formula; symmetry; case; functional; remark; result
Sr2PdO3 (010); Immm, No. 71; 7.9 Å film; r2SCAN; -; "avg. NN distance rNN 2.169 angstrom; film thickness (nucleus to nucleus) 6.324 angstrom; shortest interatomic distance 1.973 angstrom"
TiNbGe2; Amm2, No. 38; -; PBE; -; density of states within about 0.4 eV of the Fermi energy 0.644 states/eV per atom
Ca3LaSi8; P-4m2, No. 115; substitutional Al impurity at the Si site (site 1 of 4), 12.5% Al; PBE; -; density of states within about 0.4 eV of the Fermi energy 0.298 states/eV per atom
HfWCo2Si2; Pmc21; (010) surface, 21.2 Å film; AM05; -; E_vac − EF 3.5 eV
Ti2AgIn; P4mm, No. 99; neutral antisite Ag on the In sublattice, 32-atom cell, from the pure elements; PET-MAD-S 1.6 (machine-learned potential); -; formation energy 0.1 eV
HfZrTiN3 (010); Imm2, No. 44; 4.4 Å film; r2SCAN; -; density of states within about 0.2 eV of the Fermi energy 0.482 states/eV per atom
HfNbCN; P3m1, No. 156; -; PBE; -; "density of states within about 0.2 eV of the Fermi energy 0.167 states/eV per atom; Fermi velocity averaged over the Fermi surface 4.982 10⁵ m/s"
ordered Sc0.5In0.5N; R-3m, No. 166; -; PET-OMat-S (machine-learned potential); without LO-TO splitting; highest Γ-point phonon frequency 545 cm⁻¹